First-principles data

Y2Zn3Ga4Al (P-4m2) by DFT-r2SCAN -> reflectance (λ = 450 nm) 56 %, reflectance (λ = 550 nm) 60 %, reflectance (λ = 633 nm) 56 %, reflectance (λ = 650 nm) 56 %